ordered Nb3Se0.75S0.25 in Fm-3; LDA (remark: doubtful: it includes the strain energy of another functional's geometry); enthalpy of mixing ΔH_mix from the Pm-3n end members Nb3S and Nb3Se 3.127 meV per atom